rev-vdW-DF2 predicts that CHC adsorbed on Si-terminated TiSi(210) (axes b < c < a) (remark: this method missed its lab check) has a formation energy (reference species: CH4(g), H2(g)) of 2.77 eV. B3LYP-D4/C-PCM with 12 explicit outer waters gives aqueous C2H6O7P2²⁻ (singlet, protonated at alcohol O and phosphoryl O ×2; ligand, in any protonation state: 1-hydroxyethane-1,1-diphosphonate) a mean number of hydrogen bonds accepted from the solute by outer-shell water molecules of 2.7 and a ⟨n_HB⟩ accepted from outer-shell waters of 11. scalar-relativistic PBE0 predicts that an isolated pair of neutral As and Tl atoms (lowest electronic state found, relative to the separate atoms) (remark: not checked against measurements; lacks spin-orbit coupling, which matters here) has a two-body interaction energy at 1.8 Å separation of 5.105 eV, a two-body interaction energy at 2 Å separation of 1.306 eV, a two-body interaction energy at 2.2 Å separation of -0.564 eV and a two-body interaction energy at 2.4 Å separation of -1.297 eV. ωB97M-V//ωB97X-D3(BJ) gives gas-phase elimination of atomic hydrogen from OsH4⁺ yielding OsH3⁺ (remark: not checked against measurements) a ΔE of dissociation at 0 K of 2.90 eV. LAK on r2SCAN geometries gives an O atom (bonded to 2 Ga and 1 Zn; 3.75 Å from the defect) at interstitial H (charge -1; as a hydroxyl; nearest metals Zn at 2.6 Å, In at 2.6 Å, In at 2.7 Å, Ga at 3.0 Å and Ga at 3.1 Å) in amorphous indium gallium zinc oxide with an atomic ratio of In:Ga:Zn = 1:3:2 (remark: such values missed their lab check; a learned potential made the glass; metals trap two of the electrons, and in HSE06 such forms are almost never as stable as charge +1) a nuclear quadrupole coupling constant C_Q of ¹⁷O of -3.11 MHz. RPBE//rev-vdW-DF2 gives C2H2 adsorbed on CO-precovered Rh(111) with 6.0 CO per nm² (slab cell with a surface area of 1.01 nm²) (remark: the same calculation in rev-vdW-DF2 missed its lab check on clean surfaces) an adsorption energy, with more negative values meaning stronger binding of -1.91 eV and a weakening of adsorption relative to the clean surface (positive if weaker) of 0.18 eV. r²SCAN gives a Mn-for-Ga substitution (Mn_Ga) in InGaZnO4 in P2/m (cation-ordered structure, total magnetic moment 4 μB for q = 0 and 5 μB for q = -1) (remark: one charge would lose its carrier to a band; such values missed their lab check) a relaxation energy in charge state 0, from the equilibrium geometry of charge state -1 of 1.24 eV, a S (q = 0, from the q = -1 geometry) of 28, a 1D effective phonon energy ħΩ, charge 0, 0/-1 CCD of 41 meV, a 1D effective phonon energy ħΩ, charge -1, 0/-1 CCD of 33 meV and an emission FWHM at 0 K for hole capture in charge state -1 of 0.52 eV. r2SCAN+rVV10 gives the band of the Si-H stretch of SiH3 bonded to Si (2 modes per cell) at the reacting site after the step Si2H6(g) → Si2H5* + H* (at two bonded surface atoms (bare Ge and bare Ge)) on otherwise H-terminated Ge(110) (1.4 nm² per periodic cell) (remark: not checked against measurements; this method's intensities are noisy on Si and Ge, and weak ones by twofold or more; the product may have lower forms) a per-cell infrared absorption intensity for light polarized normal to the surface of 56 km/mol.